Task: estimate the DD-PBE0 on HSE06 geometries result for Al on Hf's site next to Ga on Hf's site in HfZrO4 in Pc (polar orthorhombic phase, Hf and Zr in alternate (001) planes, charge -1, spin 1/2, about C1 symmetry, nucleus: Zr with 7 O at 2.05 to 2.34 Å, 3.5 Å from the atom with the most spin) (remark: this charge is never the stable one).
Answer: quadrupole coupling eQVzz/h of ⁹¹Zr -26.0 MHz and net spin on the atom (in its Voronoi cell) -0.001 electrons

Task: estimate the PBEsol on HSE06 geometries result for the Cl_O-Sr_Zr complex in monoclinic ZrO2 (charge -2, spin 1/2, on the O site with 3 Zr at a mean 2.09 Å, about C1 symmetry, nucleus: Zr with 6 O at 2.03 to 2.30 Å and 1 Cl at 2.49 Å, with the most spin) (remark: not checked against measurements).
Answer: quadrupole coupling eQVzz/h of ⁹¹Zr 38.3 MHz